{"formula": "Cu2ZrTe3 (copper zirconium telluride)", "sg": "C2/m", "case": "(20-1) surface", "xc": "BEEF-vdW, on RPBE's structures", "remark": "relaxed again to a volume 9% larger than its try's", "BEEF-vdW hydrogen adsorption energy E_ads [eV]": 1.00}
{"formula": "Fe4AlSi3 (iron aluminum silicide)", "sg": "P4/mmm", "case": "(100) surface", "xc": "BEEF-vdW, on RPBE's structures", "BEEF-vdW hydrogen adsorption energy E_ads [eV]": -0.54, "BEEF-vdW sulfur adsorption energy E_ads [eV]": -2.16, "BEEF-vdW adsorption energy of H relative to that of S [eV]": 1.62}
{"formula": "Hf3Si2 (hafnium silicide)", "sg": "P4/mbm", "case": "(211) surface", "xc": "BEEF-vdW, on RPBE's structures", "BEEF-vdW hydrogen adsorption energy E_ads [eV]": -1.10}
{"formula": "ZrIrSi", "sg": "Pnma", "case": "(101) surface", "xc": "BEEF-vdW, on RPBE's structures", "BEEF-vdW hydrogen adsorption energy E_ads [eV]": -0.73}
{"formula": "Mn4Fe3Al", "sg": "Pmmm", "case": "(001) surface, slab: large", "xc": "BEEF-vdW, on RPBE's structures", "BEEF-vdW hydrogen adsorption energy E_ads [eV]": -0.42, "BEEF-vdW sulfur adsorption energy E_ads [eV]": -2.93, "BEEF-vdW adsorption energy of H relative to that of S [eV]": 2.51}
{"formula": "TiVC2", "sg": "R-3m", "case": "(10-14) surface", "xc": "BEEF-vdW, on RPBE's structures", "BEEF-vdW hydrogen adsorption energy E_ads [eV]": 0.03, "ΔE_OH* (BEEF-vdW) [eV]": -0.18, "ΔΔE_ads(H − OH) from DFT with BEEF-vdW [eV]": 0.21}
{"formula": "Ba-Ag-Zn compound BaAgZn", "sg": "P63/mmc", "case": "(10-12) surface, slab: large", "xc": "BEEF-vdW, on RPBE's structures", "remark": "relaxed again to a volume 8% larger than its try's", "BEEF-vdW hydrogen adsorption energy E_ads [eV]": -0.32, "ΔE_CO* (BEEF-vdW) [eV]": -0.51, "ΔΔE_ads(H − CO) from DFT with BEEF-vdW [eV]": 0.19}
{"formula": "Ti3WC4 (titanium tungsten carbide)", "sg": "R-3m", "case": "(01-18) surface", "xc": "BEEF-vdW, on RPBE's structures", "BEEF-vdW hydrogen adsorption energy E_ads [eV]": -0.19, "ΔE_OH* (BEEF-vdW) [eV]": -0.13, "ΔΔE_ads(H − OH) from DFT with BEEF-vdW [eV]": -0.06}
{"formula": "(010) MoAlB MAB phase surface", "xc": "BEEF-vdW, on RPBE's structures", "BEEF-vdW hydrogen adsorption energy E_ads [eV]": -0.65, "ΔE_CO* (BEEF-vdW) [eV]": -1.42, "ΔΔE_ads(H − CO) from DFT with BEEF-vdW [eV]": 0.77}
{"formula": "YHf2N3 (yttrium hafnium nitride)", "sg": "P-3m1", "case": "(10-12) surface, slab: large", "xc": "BEEF-vdW, on RPBE's structures", "BEEF-vdW hydrogen adsorption energy E_ads [eV]": -0.43, "BEEF-vdW nitrogen adsorption energy E_ads [eV]": 0.60, "BEEF-vdW adsorption energy of H relative to that of N [eV]": -1.037}
{"formula": "Ti2CuSb3 (titanium copper antimonide)", "sg": "P-4m2", "case": "(110) surface", "xc": "BEEF-vdW, on RPBE's structures", "BEEF-vdW hydrogen adsorption energy E_ads [eV]": -0.35}
{"formula": "BiCuOS", "sg": "P4/nmm", "case": "(102) surface, slab: large", "xc": "BEEF-vdW, on RPBE's structures", "BEEF-vdW hydrogen adsorption energy E_ads [eV]": 0.43, "ΔE_CH3* (BEEF-vdW) [eV]": 0.67, "ΔΔE_ads(H − CH3) from DFT with BEEF-vdW [eV]": -0.24}